GeSb2Se2Te2 [R-3m] / LDA / formation energy from the elements -0.05 eV atom⁻¹